Simulation summary

With HSE06, we obtain for neutral antisite Sn on the Ge sublattice (site 1 of 7) in ordered Sn₀.₁₂₅Ge₀.₈₇₅ (space group No. 25) (supercell size: 32 atoms) (remark: doubtful: the step to a band edge, which was taken from another method's bands, may not hold here) a theoretical energy gap between occupied and unoccupied states of 0.000 eV. With SevenNet-l3i5 (machine-learned potential), we obtain for NaSnS2 (space group R-3m) a mean atomic volume of 22.7 Å³ per atom.